First-principles data

formula, symmetry, case, lab value, functional, remark, result
monoclinic Ga2GeSiO7, Cm, "(010) facet, 8.1 Å thick film", -, PBE+D3(BJ), -, surface energy 1.5 J/m2
β-stannous fluoride, -, "(001) facet, 12.4 Å thick film", -, HSE06@PBE, "doubtful: the cells may differ in a second way, such as a distortion that only some of them made, so their differences needn't come from the stated change", calculated E_g^dir 4.924 eV
beta-silicon nitride, -, "(0001) facet, 5.9 Å thick film", Si3N4 (amorphous): electron affinity 2.1 eV, PBEsol, -, E_vac − E_CBM 4.0 eV
LiCaMg3B3N6, R-3m, -, -, PET-OMat-S (machine-learned potential), -, volume per atom 11 A^3/atom
monoclinic Hf2TaS5Se, Cm, -, -, PBE, doubtful: it includes the strain energy of another functional's geometry, ΔH_f -1.3 eV per atom
perovskite magnesium metagermanate, -, "(001) facet, 9.9 Å thick film", -, MACE-MPA-0 (machine-learned potential), -, surface energy 1.2 J/m2
trigonal Ga3Al3As2PSb3, P31m, -, -, PBE, -, volume per atom 26 A^3/atom
CoAgGe2, Pmc21, -, -, PET-OMat-S (machine-learned potential), -, G_H 33.30 GPa; isotropic Young's modulus in the Voigt–Reuss–Hill (VRH) scheme 89.24 GPa; highest Γ-point phonon frequency of the simulation cell 253.6 cm^-1
3C-SiC, F-43m, -, bulk modulus 224 GPa (β (cubic)), MACE-MPA-0+D3(BJ) (machine-learned potential), -, incompressibility 222 GPa
CsRbScTlCl6, F-43m, -, -, rSCAN, -, average electron effective mass 1.78 m₀
Ga2Al3As5, -, "slab cut parallel to the (100) plane, thickness ≈ 8 Å, indexed as {110} in the underlying cubic cell, Sb substituted for the outermost As", -, PBE0@PBE, -, E_vac − E_VBM 5.3 eV
trigonal InGaNAs, P3m1, "(11-20) facet, 7.6 Å thick film", -, PBE, -, mean distance to the closest neighbouring atom 2.097 Å; extent of the slab's atomic coordinates along the surface normal 6.846 Å; shortest interatomic distance d_min 1.857 Å
Ga3Al3As5Sb, P3m1, "neutral Al interstitial, 36-atom cell", -, PBE0, doubtful, calculated widest gap in the density of states around E_F 1.000 eV; net spin magnetisation per cell 0.000 Bohr magnetons; maximum spin magnetic moment on a single atom 0.000 Bohr magnetons
Sn2Ge2TeSe3, -, nanosheet, -, r2SCAN, doubtful: it includes the strain energy of another functional's geometry, mixing enthalpy ΔH_mix with respect to SnGeSe2 and SnGeTe2 in the same 2D structure 25.26 meV atom⁻¹
orthorhombic BaSrRu2O6, Amm2, "neutral native Ru interstitial, calculated in a cell of 30 atoms", -, PBE, -, electronic DOS in a window of about ±0.4 eV centered on the Fermi energy 0.442 states/eV per atom
rock-salt ZnO, Fm-3m, "(110) surface, 10.7 Å film", "ZnO (P63mc): work function 4.6 eV (catalyst support, n-type)", BLYP, -, E_vac − E_F 5.0 eV